Calculations on the 16 O atoms (those within 4 Å of the defect) at an O vacancy holding one H (charge +1; as H on metal; the missing O was bonded to 1 In, 1 Ga and 2 Zn; nearest metals Ga at 2.0 Å, Zn at 2.2 Å, Zn at 2.4 Å, In at 3.0 Å and Ga at 3.1 Å) in a-InGaZnO4 with r2SCAN (remark: not checked against measurements; a learned potential made the glass; without the cell's charged background, about 0.2 eV higher per unit of positive charge) yield a mean initial-state O 1s binding-energy shift (relative to the same atoms without the defect) of 0.12 eV.